According to r²SCAN+rVV10, the reaction H2O(g) → O(surface) + H2(g) on initially bare NiAl(110), after adsorbing 1.1 O per nm² (0.92 nm² cell) (remark: this method missed its lab check) has a cumulative average reaction energy up to this coverage, starting from zero of -0.80 eV.
According to rev-vdW-DF2//r²SCAN+rVV10, the reaction S(surface) + 1/2 O2(g) → O(surface) + 1/2 S2(g) on monolayer MoS2, after replacing 5.7 S per nm² by O (1.40 nm² cell) (remark: not checked against measurements) has a cumulative average reaction energy up to this coverage, starting from zero of -0.43 eV.
At the rev-vdW-DF2//r²SCAN+rVV10 level, the reaction HF(g) → HF(surface, split or whole) on initially bare rutile TiO<sub>2</sub>(110) surface at HF coverage of 7.8 nm⁻² (1.15 nm² surface cell) (remark: not checked against measurements; a rebuilt layer, which a real surface needn't reach; sensitive to the slab's thickness) shows a cumulative average reaction energy up to this coverage, starting from zero of -1.10 eV and a coverage-averaged reaction energy, 5.2 nm⁻² → this coverage of -0.65 eV.
According to HSE06//r²SCAN+rVV10, the reaction O(surface) + 2 HF(g) → 2 F(surface) + H2O(g) on rearranged form of fluorinated monoclinic HfO2(-111), with F, after replacing 0.8 O per nm² by 2 F each (1.31 nm² cell) (remark: not checked against measurements; a rebuilt layer, which a real surface needn't reach) has a cumulative average reaction energy up to this coverage, starting from zero of -1.19 eV.
At the RPBE//r²SCAN+rVV10 level, the reaction OH(surface) + 1/2 Cl2(g) → Cl(surface) + 1/2 O2(g) + 1/2 H2(g) on α-cristobalite SiO2(101) with 4.9 single silanols per nm², after replacing 3.7 OH per nm² by Cl (1.63 nm² cell) (remark: not checked against measurements) shows a cumulative average reaction energy up to this coverage, starting from zero of 1.61 eV.
At the rev-vdW-DF2//r²SCAN+rVV10 level, the reaction 1/2 N2(g) → N(surface) on originally adsorbate-free Ge(100) with buckled dimer rows in p(2×2) order, with 3.1 N nm⁻² added by adsorption (1.28 nm² surface cell) (remark: r2SCAN+rVV10 missed its lab check on metals; a rebuilt layer, which a real surface needn't reach) shows a cumulative average reaction energy up to this coverage, starting from zero of 0.15 eV and a coverage-averaged reaction energy, 1.6 nm⁻² → this coverage of 0.06 eV.
According to HSE06//r²SCAN+rVV10, the reaction O(surface) + H2S(g) → S(surface) + H2O(g) on rearranged form of bare β-Ga2O3(010), after replacing 0.7 O per nm² by S (1.37 nm² surface cell) (remark: not checked against measurements) has a cumulative average reaction energy up to this coverage, starting from zero of -1.38 eV.
According to r²SCAN+rVV10, the reaction 1/2 O2(g) → O(surface) on O-covered TiN(100) at a coverage of 2.8 O atoms/nm², starting from the clean surface (0.71 nm² surface cell) (remark: not checked against measurements; a rebuilt layer, which a real surface needn't reach) has a cumulative average reaction energy up to this coverage, starting from zero of -3.12 eV and a coverage-averaged reaction energy, 1.4 nm⁻² → this coverage of -2.98 eV.